DFT results

[WC] Y₂ZnSi [C2/m, no. 12]: D(E) averaged from about 0.4 eV below to about 0.4 eV above E_F = 0.542 states/eV per atom
[GFN1-xTB (tight binding)] Ge5Si2C [Cm], neutral Ge-on-Si antisite (site 2 of 2), 32-atom cell: D(E) averaged from about 0.4 eV below to about 0.4 eV above E_F = 0.103 states/eV per atom
[r2SCAN] Y8C3NSe4 [R-3m], Cl substituting for Se (site 1 of 2), 1 in 8: D(E) averaged from about 0.4 eV below to about 0.4 eV above E_F = 0.211 states/eV per atom
[PBEsol] Ru₂IrCuAl₂ [P4/mmm, no. 123], gold on the ruthenium site (Au_Ru), 1 in 8: D(E) averaged from about 0.4 eV below to about 0.4 eV above E_F = 0.807 states/eV per atom
[optB86b-vdW] Ir2AuTe4 [Fd-3m], neutral Te vacancy, 56-atom cell: D(E) averaged from about 0.4 eV below to about 0.4 eV above E_F = 0.380 states/eV per atom
[rMS-RPBEl] MgCd₂Sn₂Se₅ [Cm, no. 8]: D(E) averaged from about 0.4 eV below to about 0.4 eV above E_F = 0.058 states/eV per atom
[BEEF-vdW] WSnS₂Se₂ [P6̄m2, no. 187], indium on the tin site (In_Sn), 1 in 4 (remark: doubtful: it relaxed to a cell whose proportions differ from the given one's by over 8%): D(E) averaged from about 0.4 eV below to about 0.4 eV above E_F = 0.351 states/eV per atom
[PBEsol] Mg2TiRh4In [P4/mmm], neutral Rh vacancy, 32-atom cell: D(E) averaged from about 0.4 eV below to about 0.4 eV above E_F = 0.307 states/eV per atom
[r2SCAN] Mn2FeNi2 [C2/m] (remark: doubtful: the cells may be in different spin or electronic states, so their differences needn't come from the stated change): D(E) averaged from about 0.4 eV below to about 0.4 eV above E_F = 1.076 states/eV per atom, spin polarization ratio near the Fermi energy = -18.99 %
[BLYP] Ti2W3C2N3 [P3m1]: D(E) averaged from about 0.4 eV below to about 0.4 eV above E_F = 0.422 states/eV per atom
[HSE06] W₅Mo₇ [P2/m, no. 10], neutral missing tungsten atom (v_W) (site 4 of 4), 24-atom cell: D(E) averaged from about 0.4 eV below to about 0.4 eV above E_F = 0.437 states/eV per atom
[mTASK] In₂Ga₂N₃As [R3m, no. 160], neutral missing nitrogen atom (v_N) (next to 1 Ga), 32-atom cell: D(E) averaged from about 0.4 eV below to about 0.4 eV above E_F = 0.105 states/eV per atom
[LDA] Y₈BTe₄S₃ [R3̄m, no. 166], carbon on the sulfur site (C_S), 1 in 6: D(E) averaged from about 0.4 eV below to about 0.4 eV above E_F = 0.341 states/eV per atom
[r2SCAN] TaMoS₂Se₂ [P2/m, no. 10]: D(E) averaged from about 0.4 eV below to about 0.4 eV above E_F = 0.472 states/eV per atom
[r2SCAN] Y₄PtAl₃ [Pmm2, no. 25], gallium on the platinum site (Ga_Pt), 1 in 4: D(E) averaged from about 0.4 eV below to about 0.4 eV above E_F = 0.775 states/eV per atom
[HSE12s] MgTiZn [P4/nmm, no. 129], copper on the magnesium site (Cu_Mg), 1 in 8: D(E) averaged from about 0.4 eV below to about 0.4 eV above E_F = 0.468 states/eV per atom